First-principles data

Q: What does HSE06+D3(BJ) give for C$_8$H$_8$Br$_4$ (P2$_1$/c) (at p = 1 GPa)?
A: The lowest zone-centre optic mode frequency (negative when imaginary) is 32.51 cm-1.

Task: estimate the DFT (r2SCAN) result for CoAg$_8$ (I4/mmm).
Answer: average DOS within approximately ±0.2 eV of the Fermi level 0.285 states/eV per atom, spin polarisation near the Fermi level -13.52 % and maximum local spin moment 1.999 μ_B

Q: What does PET-OMAD-S (machine-learned potential) give for CaAu4Hg2 (I4/mmm)?
A: The C$_{44}$ is 6.93 GPa, the Poisson's ratio (Voigt–Reuss–Hill average) is 0.419, the isotropic aggregate V$_P$ is 2.852 km/s, the speed of sound (shear waves, polycrystal) is 1.064 km/s and the Debye temperature (elastic) is 132.3 K.

Task: estimate the DFT (r2SCAN) result for CrIr$_7$ (Fm-3m) (under biaxial strain of -1.5% in the (111) plane) (remark: doubtful).
Answer: M$_{orb}$ for the most magnetic atomic species 0.050 μ_B, elastic strain energy 16.51 meV atom⁻¹ and average in-plane normal stress (+ tensile, − compressive) -13.06 GPa

Q: What does M11 give for C$_8$H$_{10}$N$_2$O$_6$ (P1) (uniaxially strained by -1.2% along [100])?
A: The calculated bandgap is 9.77 eV.

Task: estimate the DFT (LDA) result for Ti$_2$MoN$_3$ (Immm).
Answer: average DOS within approximately ±0.2 eV of the Fermi level 0.446 states/eV per atom

Task: estimate the BEEF-vdW result for TlAgSe (P4/nmm).
Answer: calculated bandgap 0.46 eV

Task: estimate the r2SCAN+rVV10+SOC result for PbGeBr$_4$ (C2).
Answer: ΔH$_f$ -0.94 eV per atom

Q: What does PET-MAD-S 1.6 (machine-learned potential) give for InAl$_2$P$_2$As (P3m1)?
A: The V/N is 23.0 Å^3/atom.

Q: What does DFT-PBEsol give for Ba5Sb2OSe (P4/mmm)?
A: The V/N is 35.8 Å^3/atom.

Task: estimate the HSE06+D3 result for silicon tetrafluoride (I-43m).
Answer: Poisson's ratio (Voigt–Reuss–Hill average) 0.305

Q: What does DFT-PBEsol give for Pb4SnSe3Te2 (R-3m)?
A: The ΔH$_f$ is -0.45 eV per atom.

Q: What does r2SCAN+D3(BJ) give for C6H3F5O3Se (P-1) (at 0.5 GPa) (remark: doubtful: two programs disagree under rVV10)?
A: The b-axis lattice constant is 5.101 Å and the c-axis lattice parameter is 16.90 Å.

Q: What does HSEsol give for a sheet of InSiTe3 (-1.5% biaxial strain in its plane)?
A: The calculated bandgap is 1.41 eV.

Task: estimate the DFT-PBEsol result for NbMo$_2$O$_6$ (P4$_2$/mnm) (+3% equibiaxial strain in (100), other strain components zero).
Answer: average DOS within approximately ±0.4 eV of the Fermi level 0.401 states/eV per atom, elastic strain energy 29.10 meV atom⁻¹ and average in-plane normal stress (+ tensile, − compressive) 13.56 GPa

Task: estimate the DFT (r2SCAN) result for V$_2$NiAl$_2$B$_2$ (Cmmm) (remark: doubtful: it includes the strain energy of another functional's geometry).
Answer: ΔH$_f$ -0.66 eV per atom